At the PET-OMat-S (machine-learned potential) level, Ir3CoTi4Ge4 [Pm] shows a polycrystalline shear modulus in the Voigt-Reuss-Hill approximation of 66.63 GPa, a Hill Young's modulus E_H of 177.8 GPa, a max. Γ phonon freq. (computed cell) of 294.7 1/cm, a ΔE_mix vs. Pnma TiIrGe and Pnma TiCoGe of 2.406 meV/atom, a Hill-averaged Poisson ratio of 0.335 and a longitudinal wave velocity of the polycrystalline aggregate of 5.119 km s⁻¹.
At the SevenNet-l3i5 (machine-learned potential) level, Ba3Sr3ZrO8 [C2/m] shows a polycrystalline shear modulus in the Voigt-Reuss-Hill approximation of 43.19 GPa, a Hill Young's modulus E_H of 109.1 GPa, a max. Γ phonon freq. (computed cell) of 531.0 1/cm, a ΔE_mix vs. Fm-3m Sr6ZrO8 and Fm-3m Ba6ZrO8 of 34.95 meV/atom, a Hill-averaged Poisson ratio of 0.263 and a longitudinal wave velocity of the polycrystalline aggregate of 5.186 km s⁻¹.
According to PET-OMat-S (machine-learned potential), Al6Ir2Nb3Ta [P3m1] has a polycrystalline shear modulus in the Voigt-Reuss-Hill approximation of 94.91 GPa, a Hill Young's modulus E_H of 238.6 GPa, a max. Γ phonon freq. (computed cell) of 514.2 1/cm, a ΔE_mix vs. P63/mmc Ta2IrAl3 and P63/mmc Nb2IrAl3 of 1.115 meV/atom, a Hill-averaged Poisson ratio of 0.257 and a longitudinal wave velocity of the polycrystalline aggregate of 5.722 km s⁻¹.
According to PET-OMAD-S+D3(BJ) (machine-learned potential), Sb4Te4Se3S [P1] has a polycrystalline shear modulus in the Voigt-Reuss-Hill approximation of 16.55 GPa, a Hill Young's modulus E_H of 44.05 GPa, a max. Γ phonon freq. (computed cell) of 275.4 1/cm, a Hill-averaged Poisson ratio of 0.331, a longitudinal wave velocity of the polycrystalline aggregate of 3.127 km s⁻¹ and a polycrystalline shear wave velocity of 1.572 km s⁻¹.
At the r2SCAN+D3(BJ) level, AsP3 [P-1] shows a polycrystalline shear modulus in the Voigt-Reuss-Hill approximation of 23.13 GPa, a Hill Young's modulus E_H of 56.65 GPa, an alloy formation energy referenced to the Cmce phases of phosphorus and arsenic of 22.04 meV/atom and a Hill-averaged Poisson ratio of 0.225.
According to PBEsol, BiAu3Na2RbSb [R3m] has a polycrystalline shear modulus in the Voigt-Reuss-Hill approximation of 14.82 GPa, a Hill Young's modulus E_H of 37.62 GPa, a max. Γ phonon freq. (computed cell) of 187.8 1/cm, a ΔE_mix vs. R-3m RbNa2Au3Bi2 and R-3m RbNa2Au3Sb2 of 1.094 meV/atom, a Hill-averaged Poisson ratio of 0.269 and a longitudinal wave velocity of the polycrystalline aggregate of 2.392 km s⁻¹.
According to PET-MAD-S 1.6+D3(BJ) (machine-learned potential), Al3InAs3Sb [Cm] has a polycrystalline shear modulus in the Voigt-Reuss-Hill approximation of 32.37 GPa, a Hill Young's modulus E_H of 82.60 GPa, a Hill-averaged Poisson ratio of 0.276, a hardness (Vickers, empirical estimate) of 4.887 GPa, a longitudinal wave velocity of the polycrystalline aggregate of 4.850 km s⁻¹ and a polycrystalline shear wave velocity of 2.698 km s⁻¹.
At the SevenNet-l3i5 (machine-learned potential) level, CoZr2Si [Pmc21] shows a polycrystalline shear modulus in the Voigt-Reuss-Hill approximation of 32.56 GPa, a Hill Young's modulus E_H of 90.94 GPa, a Hill-averaged Poisson ratio of 0.397, a longitudinal wave velocity of the polycrystalline aggregate of 5.421 km s⁻¹, a polycrystalline shear wave velocity of 2.244 km s⁻¹ and a Θ_D (elastic) of 292.2 K.
At the PET-OMat-S (machine-learned potential) level, Co2Cu2In2BiSb [Pm] shows a polycrystalline shear modulus in the Voigt-Reuss-Hill approximation of 31.84 GPa, a Hill Young's modulus E_H of 85.28 GPa, a max. Γ phonon freq. (computed cell) of 210.2 1/cm, a ΔE_mix vs. Pmn21 CoCuInBi and Pmn21 CoCuInSb of 9.095 meV/atom, a Hill-averaged Poisson ratio of 0.339 and a longitudinal wave velocity of the polycrystalline aggregate of 3.723 km s⁻¹.
At the PET-OMAD-S (machine-learned potential) level, ordered Sn0.6Si0.4 [Imma] shows a polycrystalline shear modulus in the Voigt-Reuss-Hill approximation of 21.32 GPa, a Hill Young's modulus E_H of 56.48 GPa, a Hill-averaged Poisson ratio of 0.325, a hardness (Vickers, empirical estimate) of 3.219 GPa, a longitudinal wave velocity of the polycrystalline aggregate of 4.108 km s⁻¹ and a polycrystalline shear wave velocity of 2.093 km s⁻¹.
According to r2SCAN, Ca2BiPO6 [Cmc21] has a polycrystalline shear modulus in the Voigt-Reuss-Hill approximation of 32.81 GPa, a Hill Young's modulus E_H of 85.66 GPa, a Hill-averaged Poisson ratio of 0.305, a longitudinal wave velocity of the polycrystalline aggregate of 4.894 km s⁻¹, a polycrystalline shear wave velocity of 2.591 km s⁻¹ and a Θ_D (elastic) of 356.6 K.
At the PET-OMat-S (machine-learned potential) level, TaSc2BC [C2] shows a polycrystalline shear modulus in the Voigt-Reuss-Hill approximation of 78.76 GPa, a Hill Young's modulus E_H of 192.2 GPa, a max. Γ phonon freq. (computed cell) of 642.5 1/cm, a ΔE_mix vs. C2/c Sc2TaC2 and C2/c Sc2TaB2 of 0.112 meV/atom, a Hill-averaged Poisson ratio of 0.220 and a longitudinal wave velocity of the polycrystalline aggregate of 5.908 km s⁻¹.
At the PET-OMat-S (machine-learned potential) level, TiIrP [P-62m] shows a polycrystalline shear modulus in the Voigt-Reuss-Hill approximation of 82.34 GPa, a Hill Young's modulus E_H of 219.1 GPa, an elastic stiffness c11 of 382.6 GPa, an elastic stiffness c12 of 163.0 GPa, an elastic stiffness c13 of 141.3 GPa and an elastic stiffness c33 of 297.5 GPa.
According to PBEsol, Pb6Se5S [P-62m] has a polycrystalline shear modulus in the Voigt-Reuss-Hill approximation of 23.68 GPa, a Hill Young's modulus E_H of 61.77 GPa, a max. Γ phonon freq. (computed cell) of 167.0 1/cm, a ΔE_mix vs. P63/mmc PbS and P63/mmc PbSe of 2.795 meV/atom, a Hill-averaged Poisson ratio of 0.304 and a longitudinal wave velocity of the polycrystalline aggregate of 3.210 km s⁻¹.
At the PET-OMAD-S (machine-learned potential) level, In3Al2LiS4Se4 [P-4] shows a polycrystalline shear modulus in the Voigt-Reuss-Hill approximation of 16.96 GPa, a Hill Young's modulus E_H of 42.85 GPa, a max. Γ phonon freq. (computed cell) of 445.6 1/cm, a ΔE_mix vs. P-42m LiIn5S4Se4 and P-42m LiAl5S4Se4 of -9.566 meV/atom, a Hill-averaged Poisson ratio of 0.263 and a longitudinal wave velocity of the polycrystalline aggregate of 3.573 km s⁻¹.
According to PET-OMat-S+D3(BJ) (machine-learned potential), VTeI [P21/m] has a polycrystalline shear modulus in the Voigt-Reuss-Hill approximation of 21.83 GPa, a Hill Young's modulus E_H of 53.85 GPa and a Hill-averaged Poisson ratio of 0.233.